First-principles data

At the PBE+D3(BJ) level, an isolated sheet of tungsten sulfoselenide (WSeS) (space group C2/m) (thickness 1 layer) shows a cleavage energy of 0.56 J/m2.
At the DFT (LDA) level, a (111)-oriented LuMg3 surface (space group Pm-3m) (film 5.2 angstroms in thickness) shows a mean distance to the nearest neighbour of 3.038 Å, a distance between the film's outermost nuclei of 2.967 Å and a shortest distance between two atoms of 3.038 Å.
According to r²SCAN+SOC, a neutral vacant Hf site (Va_Hf) in ZrHfN (space group Pmn21) (24-atom simulation cell) has a density of states within about 0.4 eV of the Fermi level of 0.515 states/eV per atom.
At the DFT-PBE level, a (0001)-oriented ilmenite magnesium metastannate surface (film 14.3 angstroms in thickness) shows a surface energy of 0.83 J/m2.
At the DFT-PBE level, a (11-20)-oriented Cd2STe surface (space group P3m1) (film 4.3 angstroms in thickness) shows an electron affinity of 3.33 eV.
According to DFT-PBE, a (110)-oriented rock-salt tin antimonide surface (film 12.9 angstroms in thickness) has a density of states within about 0.2 eV of the Fermi level of 0.423 states/eV per atom.
According to DFT-PBE, a thin (100)-oriented layer of magnesium metasilicate (MgSiO3) (thickness t ≈ 12 Å (ordered-cell indices), S substitution at the outermost O sites) has an electron affinity of 3.32 eV.
At the DFT-PBEsol level, BeSiP2 (space group R3m) (remark: doubtful: the gap is so narrow that the bands may be crossed or inverted) shows a calculated smallest direct gap of 1.328 eV.
According to DFT-PBEsol, a (100)-oriented CuCo surface (space group C2/m) (film 8.2 angstroms in thickness) has a magnetic moment of 0.86 μB/atom.
At the optB86b-vdW level, a sheet of MoSeTe (space group R3m) (4 layers) (remark: doubtful) shows a work function of 5.59 eV.
According to DFT-PBE, the (110) face of hafnium orthosilicate (HfSiO4) (space group F-43m) (film 8.7 angstroms in thickness) has an electron affinity of 5.20 eV.
According to r²SCAN+D3(BJ), I at a substitutional site (I_Se) in gray selenium (1/27 substitution) has a calculated widest gap near the Fermi level of 0.282 eV and a calculated gap between filled and empty levels of 0.000 eV. Experimentally, undoped Se (hexagonal (grey, metallic), P3121) has a band gap of 1.79 eV (300 K).
According to HSE06@PBE, the (11-20) surface of Al2PAs (space group R3m) (3.9 Å film) has an electron affinity of 3.39 eV.
At the DFT-PBEsol level, a neutral Hf vacancy in HfZrCN (space group R3m) (28-atom cell) shows a density of states within about 0.4 eV of the Fermi level of 0.175 states/eV per atom.
At the SevenNet-0 (machine-learned potential) level, neutral In on the As site (In_As) in Ga2In2P3As (space group Pmm2) (32-atom simulation cell, with respect to the elemental phases) shows a formation energy of 1.53 eV.
According to DFT-PBEsol, PbSnGeSiO8 (space group P2) (remark: doubtful) has a hole mass (harmonic mean over directions) of 2.952 m_e.
According to rVV10, neutral Te on the Mo site (Te_Mo) in MoWTe4 (space group P-6m2) (24-atom simulation cell, with respect to the elemental phases) (remark: doubtful) has a formation energy of 3.03 eV.
At the EAM (force field) level, a (100)-oriented WTa2 surface (space group Fmmm) (film 4.8 angstroms in thickness) shows a surface energy of 2.53 J/m2.
At the SevenNet-l3i5+D3(BJ) (machine-learned potential) level, a (11-20)-oriented YbBaPBr surface (space group R3m) (film 6.7 angstroms in thickness) shows a surface energy of 0.75 J/m2.
According to DFT-PBEsol, an isolated sheet of W3NbTe6S2 has a work function of 4.95 eV.
At the SevenNet-l3i5 (machine-learned potential) level, LiAlPI (space group R3m) shows a volume of 27.2 Å³/atom.
At the SevenNet-0 (machine-learned potential) level, TaMoW2N4 (space group P3m1) shows a volume of 10.6 Å³/atom.
At the DFT-PBEsol level, neutral Cu on the Se site (Cu_Se) in lanthanum copper oxyselenide (LaCuOSe) (space group P4/nmm) (32-atom simulation cell) shows a net spin moment of the cell of 1 μB and a largest spin moment on one atom of 0.067 μB.
At the DFT (LDA) level, SnSi2CGe2 (space group Imm2) shows a volume of 18.3 Å³/atom.